Simulation summary

a learned potential, Reuss's bound at 300 K, on a structure that the potential relaxed and DFT didn't run on AuMg (I4_1/amd, #141) finished: Reuss bulk modulus at 300 K by a learned potential = 88.6 GPa